First-principles data

When LaScGe [P4/nmm, no. 129] is calculated with r²SCAN, the incompressibility is 63 GPa.
When Ca4Bi2Se [Fd-3m, no. 227] is calculated with r²SCAN, the incompressibility is 29 GPa.
When Rb2KVSe3S [Pnma] is calculated with r2SCAN+rVV10, the incompressibility is 20 GPa.
When Cd2SeS [R-3m, no. 166] is calculated with r2SCAN+rVV10, the incompressibility is 80 GPa.
When Th5N4H8 [P-1, no. 2] is calculated with r²SCAN, the incompressibility is 112 GPa.
When MnAl31O47F [P1, no. 1] is calculated with r²SCAN, the incompressibility is 249 GPa.
We ran r²SCAN on In3Si23 [Pm-3n] and found that its incompressibility is 87 GPa.
When K2HgO2 [I4/mmm] is calculated with r²SCAN, the incompressibility is 34 GPa.
We ran r2SCAN+rVV10 on LaSi2 [P6/mmm, no. 191] and found that its incompressibility is 85 GPa.
When KCdZn2(BO3)2F [P-31c, no. 163] is calculated with r²SCAN, the incompressibility is 90 GPa.
We ran r2SCAN+rVV10 on TlTa7Mo2N10 [P-6m2, no. 187] and found that its incompressibility is 272 GPa.
We ran r²SCAN on Na8Mg2In4SnGeTeSe4S11 [P1, no. 1] and found that its incompressibility is 27 GPa.
When YbRh2Ge2 [P4/nmm, no. 129] is calculated with GGA-PBEsol, the incompressibility is 141 GPa.
We ran r2SCAN+rVV10 on Os3AsP5 [Pmn2_1, no. 31] and found that its incompressibility is 220 GPa.
When InGa3(BO3)4 [R32, no. 155] is calculated with r2SCAN+rVV10, the incompressibility is 204 GPa.
We ran r²SCAN on SrMnO4 [P21/c] and found that its incompressibility is 61 GPa.